Simulation summary

Crystal; Symmetry; Case; Functional; Remark; Formation energy per atom [eV per atom]
MgAs2; No. 64; -; SOGGA; doubtful: it includes the strain energy of another functional's geometry; -0.25
TiCoSn; No. 194; -; hybrid DFT (HSE06); doubtful: it includes the strain energy of another functional's geometry; -0.12
LaCu2Zn4; No. 139; -; hybrid DFT (HSE06); doubtful: it includes the strain energy of another functional's geometry; -0.22
Hg3S2Te; No. 9; -; PET-OMAD-S (machine-learned potential); -; -0.16
Zr3TiSe2Te6; P2/m; sheet, 1 layer; HSE06+D3(BJ); doubtful: it includes the strain energy of another functional's geometry; -0.90
Ag5Se4; No. 87; -; DFT-PBEsol; -; 0.04
ordered Sr0.5Ca0.5Cu2Al3; No. 191; -; SCAN; doubtful: it includes the strain energy of another functional's geometry; -0.36
Sc5HfZn6; No. 65; -; WC; doubtful: it includes the strain energy of another functional's geometry; -0.31
Ga5Al2N7; Imm2; -; DFT (LDA); doubtful: it includes the strain energy of another functional's geometry; -1.07
VHfTaO6; No. 102; -; DFT (r2SCAN); -; -3.20
Zn8S6TeSe; Pm; -; DFT-PBEsol; -; -0.72
PtAg2Hg2Cu3; No. 47; -; hybrid DFT (HSE06); doubtful: it includes the strain energy of another functional's geometry; -0.01
Sc7Ge2Te2; Imm2; -; DFT (r2SCAN); -; -0.92
ordered Hf0.6Zr0.4S1.8Te0.2; No. 8; 2D sheet, thickness 1 layer; TM; doubtful: it includes the strain energy of another functional's geometry; -1.55
Hf3VS2Se6; Cm; sheet, 1 layer; r²SCAN+D3(BJ); -; -1.33
NbGa; No. 141; -; DFT (r2SCAN); -; -0.40